DFT results

compound & case & theory & remark & result \\
\hline
InMe3 adsorbed on amorphous SiO2 with 4.1 Si-CH3 per nm² & coverage 0.69 per nm², intact & HSE06-D3//r²SCAN+rVV10 & not checked against measurements; one small patch, and a learned potential made the glass; at best metastable, as a reacted form is lower in r2SCAN+rVV10 & adsorbate binding energy E$_{b}$ (more negative = stronger binding) -0.75 eV \\
4-methylamino-3-penten-2-one adsorbed on hydroxylated α-Al2O3(0001), with 15.3 bridging OH per nm² & coverage 0.73 per nm², intact & ωB97M-V//r²SCAN+rVV10 & not checked against measurements & adsorbate binding energy E$_{b}$ (more negative = stronger binding) -1.05 eV \\
RuO4 adsorbed on Ru(0001) precovered with 7.9 NH per nm² & 1.02 nm² cell & r²SCAN+rVV10//rev-vdW-DF2 & the same calculation in rev-vdW-DF2 missed its lab check on clean surfaces; the layer rearranges into a higher form than its reference, and a lower one may exist; an adsorbed state may be short-lived & adsorption energy ΔE$_{ads}$ (exothermic negative) -4.37 eV \\
Hf(OtBu)4 adsorbed on amorphous HfO2 with 6.7 OH per nm² & coverage 0.42 per nm², intact & RPBE-D3//r²SCAN+rVV10 & not checked against measurements; one small patch, and a learned potential made the glass & adsorbate binding energy E$_{b}$ (more negative = stronger binding) -1.84 eV \\
BF$_{3}$ on Si(110) whose top Si atoms each carry one H & coverage 0.80 per nm², intact & r²SCAN+rVV10 & not checked against measurements & adsorbate binding energy E$_{b}$ (more negative = stronger binding) -0.20 eV \\